Calculated properties

Within DFT-PBEsol, the neutral Li_i defect in Ba2Ag2CS [P-6m2] (periodic cell with 24 atoms) (remark: doubtful) is found to have a density of states N(E) averaged over approximately EF ± 0.4 eV of 0.262 states/eV per atom. Within optB86b-vdW, a sheet of Pd3P2S8 [P-3m1] (3 layers) is found to have an ionization potential of 6.33 eV. Within PBE+D3(BJ), the KNaSe(110) surface [F-43m] (12.9 Å thick) is found to have an electron affinity χ of 1.67 eV. The neutral V_Te defect (next to 1 Cd, 2 Mg and 1 Zn) in Mg2Cd2ZnTe5 [Cm] (periodic cell with 30 atoms) was studied in DFT-r2SCAN, where its average displacement of first-nearest-neighbor atoms away from the defect site equals -0.242 Å and its displacement d_max of the most displaced host atom equals 1.242 Å. Si substituting for Sb in In4SbP3 [P-43m] (1 in 4) was studied in MACE-MPA-0 (machine-learned potential), where its substitution energy equals 0.53 eV. Within WC, CuAuSn [I4/mmm] is found to have a density of states N(E) averaged over approximately EF ± 0.2 eV of 0.310 states/eV per atom. The Sn_As defect in ordered InAs0.5Sb0.5 [P-4m2] (substituted fraction x = 1/8) was studied in PET-OMat-S (machine-learned potential), where its substitution energy equals 0.85 eV. Within WC, the LaRh2As2(100) surface [P4/nmm] (4.3 Å thick) (remark: doubtful: it includes the strain energy of another functional's geometry) is found to have a surface energy per unit area of 1.22 J/m2. Within PET-MAD-S 1.6 (machine-learned potential), HfSc3N4 [Pm-3m] is found to have a mean atomic volume of 11.3 A^3/atom. the Cu2MnSn(100) surface [Ama2] (6.4 Å thick) was studied in DFT-PBE (remark: not the ground state; doubtful: it includes the strain energy of another functional's geometry), where its surface energy per unit area equals 1.01 J/m2. Within DFT (LDA), WAs [P63mc] is found to have a density of states N(E) averaged over approximately EF ± 0.4 eV of 0.949 states/eV per atom. The (11-20) surface of AgCuBr2 [R3m] (6.3 Å film) was studied in DFT-PBE, where its average nearest-neighbour interatomic distance equals 2.465 Å, its film thickness (nucleus to nucleus) equals 4.916 Å and its smallest interatomic separation equals 2.316 Å. Within DFT-PBE, the rock-salt strontia(001) surface (7.8 Å thick) is found to have an electron affinity χ of 1.26 eV. Measurements on SrO (Fm-3m) find an electron affinity of 1 eV. Mg2SnGeO6 [R3] was studied in DFT-PBE, where its density ρ equals 5.173 g/cm3, its average nearest-neighbour interatomic distance equals 1.974 Å, its lattice parameter a equals 5.181 Å, its cell length c equals 13.92 Å, its average distance from Ge to its 6 nearest neighbors equals 1.949 Å and its average distance from Sn to its 6 nearest neighbors equals 2.111 Å. the GaAl4PAs4(11-20) surface [R3m] (4.0 Å thick) was studied in DFT-PBE, where its electron affinity χ equals 3.70 eV. The Ni_Al defect in RhAl2 [Fm-3m] (substituted fraction x = 1/16) was studied in DFT-PBEsol (remark: doubtful), where its density of states N(E) averaged over approximately EF ± 0.4 eV equals 0.493 states/eV per atom. Within PBE+D3(BJ), a nanosheet of SiSSe [P3m1] (1 ML) (remark: doubtful) is found to have an ionization potential of 5.90 eV. The neutral H_i defect in H2MnO2 [C2/m] (periodic cell with 30 atoms) was studied in HSEsol (remark: doubtful), where its total spin magnetic moment of the cell equals 0.249 μ_B and its highest spin magnetic moment among all atomic sites equals 4.595 μ_B. Al6P2As3Sb [Cm] was studied in DFT-PBE, where its electron effective mass equals 0.33 m_e. the CuPt-ordered GaP0.5As0.5(11-20) surface [R3m] (11.8 Å thick) was studied in DFT-PBEsol, where its surface energy per unit area equals 0.76 J/m2. Within rev-vdW-DF2, a nanosheet of ordered W0.5Mo0.5S2 [Pmma] (1 ML) is found to have an average nearest-neighbour interatomic distance of 2.410 Å, a vertical height h between the lowest and highest atoms of 3.145 Å, a lattice parameter a of 3.167 Å and a b of 5.487 Å. Within RPBE, TiOHCl [Pmm2] is found to have a density of states N(E) averaged over approximately EF ± 0.4 eV of 0.368 states/eV per atom, a spin polarisation in the vicinity of the Fermi level of 8.38 % and a highest spin magnetic moment among all atomic sites of 0.855 μ_B. the δ-hafnium mononitride(001) surface (11.3 Å thick) was studied in DFT-PBE, where its density of states N(E) averaged over approximately EF ± 0.2 eV equals 0.323 states/eV per atom. the M'-yttrium tantalate(010) surface [P2/c] (16.3 Å thick) was studied in DFT-PBE, where its ionization potential equals 7.59 eV. Within DFT-PBE, the neutral V_Si defect in diplatinum silicide (Pt2Si) [I4/mmm] (periodic cell with 24 atoms) is found to have a density of states N(E) averaged over approximately EF ± 0.4 eV of 0.313 states/eV per atom. Within DFT-PBE, TiSn3O8 [C222] is found to have a density ρ of 5.409 g/cm3, an average nearest-neighbour interatomic distance of 2.020 Å, a lattice parameter a of 5.610 Å, a b of 10.37 Å, a cell length c of 5.614 Å and an average distance from Sn to its 6 nearest neighbors of 2.084 Å. ZrSnS4 [P2/m] was studied in PBE+D3(BJ), where its lowest q = 0 optical phonon frequency ν_opt (minus sign if imaginary) equals 40.22 cm^-1. hafnia (HfO2) [P4_2/nmc] was studied in DFT-PBE, where its heat of formation equals -3.41 eV/atom. Measurements on HfO2 (phase not stated) find a formation enthalpy of -1114 kJ/mol (298 K). A nanosheet of molybdenum dibromide dioxide (MoO2Br2) [Cc] (1 ML) was studied in rev-vdW-DF2, where its electron affinity χ equals 5.92 eV. Within DFT-PBE, the neutral V_S defect (3-fold site) in a sheet of ordered Sb2S1.5Te1.5 (periodic cell with 20 atoms) is found to have an electron affinity χ of 4.49 eV. the B2 CoFe(110) surface (8.0 Å thick) was studied in DFT-PBE, where its density of states N(E) averaged over approximately EF ± 0.2 eV equals 0.663 states/eV per atom, its spin polarisation in the vicinity of the Fermi level equals -56.88 % and its highest spin magnetic moment among all atomic sites equals 2.899 μ_B. Within PET-OMAD-S (machine-learned potential), the fluorite-type Al2Cu(110) surface (6.1 Å thick) is found to have a surface energy per unit area of 1.41 J/m2.